First-principles data

[PBEsol (partly with r2SCAN force constants) + T-matrix and Boltzmann transport] 4H-silicon carbide, substitutional fluorine impurity at the carbon site (F_C), 4H polytype, hexagonal (h) C site, neutral, 1 unpaired electron, F relaxed off the site, 1e20 defects/cm³, averaged over directions (remark: the same calculation in r2SCAN missed its lab check; leaves out scattering by the defect's spin or reorientation; may not be converged in the phonon mesh; from a small supercell, whose images affect the defect strongly; rough, as an atom is too loosely held to be harmonic): lattice thermal conductivity κL at room temperature in the mass-only approximation for defect scattering = 412 W/(m K), lattice thermal conductivity at room temperature with defect scattering from force-constant changes only = 133 W/(m K)
[transition-state theory on RPBE//r2SCAN+rVV10] clean Si(001)-2x1 with its in-plane lattice constant changed by +3.0%, reaction SiHCl3(g) → SiHCl2* + Cl* (dissociative adsorption; the two halves go to the two atoms of one dimer) at whichever two nearby dimer atoms give the lowest path (bare Si and bare Si), 2.51 nm² simulation cell (remark: r2SCAN+rVV10 missed its lab check on barriers; a barrierless path may exist): log10 of the gas-surface reaction rate in s⁻¹ per free site at a reactant gas pressure of 1 Torr and 400 °C = -2.1, log10 of the gas-surface reaction rate in s⁻¹ per free site at a reactant gas pressure of 1 Torr and 600 °C = -1.3, log10 of the gas-surface reaction rate in s⁻¹ per free site at a reactant gas pressure of 1 Torr and 800 °C = -0.8, log10 of the gas-surface reaction rate in s⁻¹ per free site at a reactant gas pressure of 1 Torr and 1000 °C = -0.4
[r2SCAN+rVV10] amorphous Si3N4 film surface with NH2 and NH site densities of 4.3 and 4.3 nm⁻², respectively, reaction CHO2* + H2O → HCOOH + OH* at a full inhibitor layer of HCOOH (bound by HCOOH + NH2* → CHO2* + NH3; 4.3 per nm²), 1.16 nm² periodic slab model (remark: one patch of a glass that a learned potential made; the slab has a lower form): H–O separation at the saddle point for the bond that forms = 1.28 angstrom, O–Si separation at the saddle point for the bond that forms = 1.84 angstrom, O–H separation at the saddle point for the bond that breaks = 1.13 angstrom, O–Si separation at the saddle point for the bond that breaks = 1.86 angstrom, lower bound on ν_imag of the transition state = 174 cm⁻¹, zero-point correction to the TS energy referenced to the separated reactants = 0.06 eV
[HISS] O vacancy with added NH near the interface of Si4O5N2 on Si(001), 0.3 Å into the a-Si4O5N2 from interface 1 (remark: one site in one model; one charge is only metastable; the passivant doesn't stay bonded at the defect; its rebonding leaves an atom further out short of a bond; the same calculation in HSE06 missed its lab check): (0/-2) charge transition level above the Si VBM = 2.77 eV
[a mean-field microkinetic model on rev-vdW-DF2 (worse than guessing on published processes)] thermal ALD cycle Ru(CO)5/purge/O2/purge/H2/purge for Ru growth on Ru(0001), doses: 10 Pa for 2 s then 100 Pa for 10 s then 100 Pa for 10 s, with 5 s purges (remark: this model missed its lab check; the model has no sink for the precursor's carbon, so any that stays limits growth; no sign that the precursor is stable; rests on which adsorbates are assumed to crowd each other; the precursor may go on decomposing, so the real window may end far lower; the film may be impure): ALD window upper limit (scan range 50–400 °C) = 75 °C
[detailed balance with unit sticking on RPBE//rev-vdW-DF2] Pt(111) with adsorbed CH2CCH2 (remark: the same calculation in rev-vdW-DF2 missed its lab check on binding energies): log₁₀ of the desorption rate coefficient in s⁻¹ at 200 °C = 5.0, log₁₀ of the desorption rate coefficient in s⁻¹ at 300 °C = 7.2, log₁₀ of the desorption rate coefficient in s⁻¹ at 400 °C = 8.8
[r2SCAN+rVV10] polar Pca2₁ phase of Hf0.5Zr0.5O2 with 3.12 cat.% Ca and compensating vacancies on 1.56% of O sites, (111) film, -3% biaxial strain, Zr16Hf15CaO63 SQS cell, homogeneous polarization switching via the tetragonal phase: average anion displacement relative to the cations = 0.543 angstrom, mean effective charge of an anion over its switching displacement = -1.98 e
[r2SCAN] ordered Hf0.5Zr0.5O2 (Pc), hydrogen interstitial (H_i), ordered alloy, lowest-energy configuration for each charge state (remark: not checked against measurements): ΔV_rel (q = -1, EF = EV) = 3.1 Å³, relaxation volume (charge state -1, electron reservoir at the CBM) = 1.0 Å³, linear strain dependence of the formation energy under in-plane biaxial tension on (001), defect charge -1, Fermi level pinned at the valence band edge = -18 meV/%, formation energy strain slope, uniaxial tension ∥ [100], q = -1, EF − E_VBM = 0 = 45 meV/%